DFT results

1. amorphous Ga-Zn mixed oxide with a molar Ga-to-Zn ratio of 5:1, Zn atom (with a share of the trapped electrons; neighbours O at 2.05, 2.08 and 2.13 Å; nearest metal Ga at 2.60 Å; 1.84 Å from the defect) at an O vacancy (charge 0; the missing O was bonded to 2 Ga and 1 Zn; nearest metals Ga at 1.3 Å, Zn at 1.8 Å, Ga at 2.4 Å, Ga at 2.9 Å and Zn at 3.5 Å): r2SCAN (remark: such values missed their lab check; a learned potential made the glass) zinc-67 quadrupolar coupling C_Q 17.5 MHz, η (EFG) 0.42
2. amorphous In-Zn oxide (In:Zn = 1:5), Zn atom (bonded to 4 O; 2.50 Å from the defect) at interstitial H (charge +1; as a hydroxyl; nearest metals Zn at 2.4 Å, Zn at 2.4 Å, Zn at 2.5 Å, Zn at 2.6 Å and Zn at 2.7 Å): r2SCAN (remark: such values missed their lab check; a learned potential made the glass; includes a lasting rearrangement of the glass) zinc-67 quadrupolar coupling C_Q -16.5 MHz, η (EFG) 0.80
3. amorphous Ga-Zn mixed oxide with a molar Ga-to-Zn ratio of 1:1, Zn atom (bonded to 3 O and 1 H; to 4 O without the defect; 1.90 Å from the defect) at an O vacancy holding one H (charge +1; as H on metal; the missing O was bonded to 1 Ga and 2 Zn; nearest metals Ga at 1.7 Å, Zn at 2.0 Å, Zn at 2.2 Å, Zn at 2.9 Å and Zn at 3.8 Å): LAK on r²SCAN geometries (remark: such values missed their lab check; a learned potential made the glass) zinc-67 quadrupolar coupling C_Q -27.4 MHz
4. amorphous In-Ga-Zn oxide (In:Ga:Zn = 1:1:2), Zn atom (neighbours O at 1.96, 1.98 and 2.03 Å; H at 1.73 Å; nearest metal Ga at 2.75 Å; 1.73 Å from the defect) at interstitial H (charge -1; as H on metal; nearest metals Zn at 1.7 Å, In at 2.0 Å, In at 2.8 Å, Zn at 3.1 Å and Ga at 3.4 Å): HSE06 on r²SCAN geometries (remark: such values missed their lab check; a learned potential made the glass; usually not the lowest form at this charge) zinc-67 quadrupolar coupling C_Q -13.5 MHz, η (EFG) 0.47
5. amorphous In-Zn oxide (In:Zn = 1:3), Zn atom (bonded to 4 O at 1.95 to 2.03 Å), defect-free, quenched sample 6: LAK on r²SCAN geometries (remark: such values missed their lab check; a learned potential made the glass) zinc-67 quadrupolar coupling C_Q -20.9 MHz
6. amorphous phase of In-Ga-Zn-O with 5:1:6 cation stoichiometry, Zn atom (bonded to 4 O at 1.93 to 2.11 Å), melt-quench model no. 6, without defects: r²SCAN with semicore states (remark: such values missed their lab check; a learned potential made the glass) zinc-67 quadrupolar coupling C_Q 31.0 MHz
7. amorphous In-Zn mixed oxide with a molar In-to-Zn ratio of 1:2, Zn atom (neighbours O at 1.94, 1.95 and 1.97 Å; H at 1.69 Å; nearest metal Zn at 2.88 Å; 1.69 Å from the defect) at an O vacancy holding one H (charge +1; as H on metal; the missing O was bonded to 2 In and 2 Zn; nearest metals Zn at 2.0 Å, In at 2.1 Å, Zn at 2.1 Å, In at 2.5 Å and Zn at 2.9 Å): LAK on r²SCAN geometries (remark: such values missed their lab check; a learned potential made the glass) zinc-67 quadrupolar coupling C_Q -13.5 MHz, η (EFG) 0.15
8. amorphous phase of In-Ga-Zn-O with 3:1:2 cation stoichiometry, Zn atom (bonded to 4 O; 3.25 Å from the defect) at an O vacancy holding one H (charge +1; as H on metal; the missing O was bonded to 1 In and 2 Zn; nearest metals Zn at 1.9 Å, Zn at 2.0 Å, In at 2.1 Å, In at 3.3 Å and Ga at 3.4 Å): LAK on r²SCAN geometries (remark: such values missed their lab check; a learned potential made the glass) zinc-67 quadrupolar coupling C_Q -31.5 MHz